Simulation summary

Crystal, Theory, Al-I bond length in the transition state (breaking bond) [Å], "Transition-state imaginary-mode wavenumber with immobile slab atoms, sign dropped [cm⁻¹]", Transition-state net Bader charge of the adsorbate [e], Zero-point vibrational energy correction to the forward reaction barrier [eV]
"Al(CH3CH(CH2)CH3)I* -> Al(CH3CH(CH2)CH3)* + I* on D023-ZrAl3(110), Al terminated", rev-vdW-DF2, 3.08, 19, -0.62, 0.00